{"formula": "Sn8Ni4Pt3Pd", "sg": "I4mm", "xc": "PBEsol", "remark": "doubtful: the cell and its end members may not have kept one structure", "energy of mixing from PdNiSn2 and PtNiSn2 in the P4mm structure [meV/atom]": 0.040}